Ta₂Te₃, substitutional I on the Te site (I(Te)) (site 1 of 3) in a sheet, sublattice concentration 1/18 / HSE (remark: doubtful) / E_vac − E_F: 4.4 eV
tetragonal BaMg₂Si₂(100) surface (I4/mmm), thickness t = 11.5 Å / HSEsol / E_vac − E_F: 3.2 eV
YbIn₃, (111) slab, ≈8 Å thick, In → Pb substitution at the outermost In sites / DFT-LDA (remark: doubtful) / E_vac − E_F: 4.1 eV
BaGaAl (P-6m2), (11-20) surface, 17.7 Å film / GGA-PBEsol / E_vac − E_F: 3.2 eV
trigonal Ca₂Au₆Sb(101̄0) surface (P3̄m1), thickness t = 16.5 Å / GGA-PBEsol / E_vac − E_F: 3.9 eV
Sc₄Pt₂CuZn, (112̄0) slab, ~9 Å slab cut parallel to {110} of the cubic parent structure, with Ni occupying the outermost Cu sites / GGA-PBEsol / E_vac − E_F: 3.6 eV
LaScNi2Si2, (11-20) film, about 8 Å thick (on the ordered crystal's own axes) / r²SCAN / E_vac − E_F: 3.8 eV
SrCaNiZn (R3m), (11-20) surface, 8.3 Å film / HISS / E_vac − E_F: 2.9 eV